Within r²SCAN, an In atom (bonded to 5 O; 3.58 Å from the defect) at interstitial H (charge +1; as a hydroxyl; nearest metals Zn at 2.4 Å, Zn at 2.5 Å, Zn at 2.6 Å, In at 2.8 Å and In at 3.6 Å) in amorphous In-Ga-Zn oxide (In:Ga:Zn = 4:2:3) (remark: such values missed their lab check, which had only other elements; a learned potential made the glass; includes a lasting rearrangement of the glass; the sign means little, as η is near 1) is found to have a C_Q (e²qQ/h) of ¹¹⁵In of 140 MHz and an electric-field-gradient (EFG) asymmetry η of 0.90.
An O atom (bonded to 2 In and 2 Zn at 2.01 to 2.32 Å) in amorphous multicomponent oxide with In, Ga and Zn cations in a mole ratio of 5:1:6 (non-defective cell, melt-quench realization 2) was studied in LAK on r2SCAN geometries (remark: such values missed their lab check; a learned potential made the glass), where its ¹⁷O quadrupole coupling constant (C_Q) equals 1.89 MHz.
Within r2SCAN + a Boltzmann size-effect model, Be1 Ta2 (space group I4/mcm, No. 140) (no grain boundaries, completely diffuse surface scattering, orientation average) (remark: not checked against measurements; its bulk resistivity comes from a calculation that missed its lab check) is found to have a 295 K resistivity of a 5 nm-thick film of 44.1 uOhm cm, a 295 K resistivity of a 10 nm-thick film of 37.6 uOhm cm, a 295 K resistivity of a 20 nm-thick film of 34.4 uOhm cm and a 295 K resistivity of a 50 nm-thick film of 32.7 uOhm cm.
An O atom (bonded to 2 In, 1 Ga and 1 Zn; 3.85 Å from the defect) at an O vacancy (charge +2; the missing O was bonded to 1 In, 1 Ga and 1 Zn; nearest metals In at 2.5 Å, Zn at 2.7 Å, Ga at 2.8 Å, Zn at 3.0 Å and In at 3.1 Å) in amorphous InGaZnO4 of low density (5.24 g/cm³) was studied in HSE06 on r2SCAN geometries (remark: such values missed their lab check; a learned potential made the glass; the sign means little, as η is near 1), where its ¹⁷O quadrupole coupling constant (C_Q) equals -2.70 MHz.
an O vacancy near the interface of SiO2 on the polar faces of 4H-SiC (amorphous SiO2 on 4H-SiC(000-1) (C face), interface no. 2, 5.3 Å from the interface into the SiO2, site with 2 Si nearest neighbours) was studied in HSE06 (remark: one site in one model; this method missed its lab check), where its a_iso (29Si, atom with the most spin, q = +1) equals -1155.6 MHz.
Within r²SCAN, H in an interstitial position in Ru1 Si1 (space group Pm-3m, No. 221) is found to have a relaxation volume in a 216-site supercell of 5.1 Å3, a separation between the defect atom and its nearest Ru neighbour of 1.67 Å and a Q_Bader(H), defect atom of -0.44 e.
the gas-phase dissociative ionization e⁻ + Si(vinyl)F3 → Si(vinyl)F2⁺ + F + 2 e⁻ was studied in B2GP-PLYP-D3(BJ)//ωB97X-D3(BJ) (remark: not checked against measurements), where its thermochemical threshold at 0 K equals 14.37 eV.
Within HSE06 ΔSCF, the mean line of the regular O atoms inside the amorphous SiO2 in a stack of SiO2 on diamond(111) (remark: one small model of the interface) is found to have a core-level O 1s binding energy (from the valence band maximum of diamond, calibrated to one measured line) of 532.00 eV.
Within optB88-vdW//rev-vdW-DF2, the surface reaction CH2CHCH* → CH2CHC* + H* on the Si-terminated PtSi(011) surface (axes b < a < c) (remark: the same calculation in rev-vdW-DF2 missed its lab check) is found to have a reaction barrier measured from the adsorbed reactant of 2.27 eV.
the fcc Cu(111) / melt-quenched Ta3SiN2 (≈ 10 Å) / fcc Cu(111) trilayer (the lowest in energy of 3 small samples, listed from the bottom up, close-packed rows parallel, the two leads twinned) was studied in r2SCAN + Landauer transport (remark: this method missed its lab check on sharp joins of pure metals; a learned potential made the glass), where its specific resistance equals 2.60 fΩ m², its mean probability of electron backscattering at the interface equals 74.4 % and its areal Landauer conductance equals 0.2858 ×10¹⁵ S/m².
Within r²SCAN, an O atom (bonded to 2 Ga; 2.80 Å from the defect) at an O vacancy holding two H (charge 0; as two H on metals; the missing O was bonded to 2 In, 1 Ga and 1 Zn; nearest metals Zn at 1.9 Å, Ga at 2.1 Å, In at 2.5 Å, In at 3.1 Å and In at 3.6 Å) in amorphous multicomponent oxide with In, Ga and Zn cations in a mole ratio of 3:2:1 (remark: not checked against measurements; a learned potential made the glass; with the core hole its sign may differ) is found to have an initial-state chemical shift of the O 1s binding energy from its mean in the defect-free film of -0.23 eV and an initial-state O 1s core-level binding energy shift relative to the same atom in the defect-free structure of -0.22 eV.
Interstitial C in monoclinic HfO2 (space group P21/c) (charge +4, atom: O with 1 C at 1.39 Å and 3 Hf at 2.22 to 2.81 Å, 1.4 Å from the defect) was studied in PBEsol ΔSCF on r2SCAN geometries (remark: such values missed their lab check), where its O 1s binding energy shift with respect to the corresponding site in the pristine bulk equals 2.87 eV and its O 1s core-level shift with respect to the site-averaged pristine bulk value equals 2.63 eV.
W on Al's site in wurtzite AlN (space group P63mc) (charge +3) was studied in r2SCAN + T-matrix (remark: not checked against measurements; the defect's scattering is probably a little low; a weak resonance can come from the cell's size), where its frequency of resonant phonon scattering equals 3.4 THz.
Within ωB97M-V//PBE0-D3(BJ), the gas-phase reaction VCp2 + HF → VCpF + CpH (remark: not checked against measurements; the saddle lies below the separated products; the barrier from the reactants' complex may be much higher) is found to have a one-step barrier height in enthalpy at 298 K with respect to the free reactants of 66.0 kJ mol⁻¹, a GTS − ΣG(separated reactants) at 298 K and 1 bar, one step of 98 kJ mol⁻¹, a GTS − ΣG(separated reactants) at 500 K and 1 bar, one step of 121 kJ mol⁻¹ and a GTS − ΣG(separated reactants) at 700 K and 1 bar, one step of 144 kJ mol⁻¹.
Mo_6 cluster adsorbed on Ag(111) (unreacted adsorbed state) was studied in r2SCAN+rVV10 (remark: this method missed its lab check; rests on an intact structure that is metastable against reacting with the surface; the program warned about an electronic state), where its energy of the heaped or upright form less the flat-lying form equals -0.10 eV.
The reaction AsH3 → AsH2* + H* (with the H going to the surface's N, opening one of the surface's Si-N bonds) on a-Si3N4 with 4.3 NH2/nm² and 4.3 NH/nm² (slab cell with a surface area of 1.16 nm²) was studied in optB88-vdW//r2SCAN+rVV10 (remark: r2SCAN+rVV10 missed its lab check on barriers; its edge-sharing tetrahedra may be unusually reactive; one patch of a glass that a learned potential made; the slab has a lower form), where its ETS − EIS, with the adsorbed state as initial state (IS) equals 1.06 eV and its ΔETS (vs. separated reactants) equals 0.66 eV.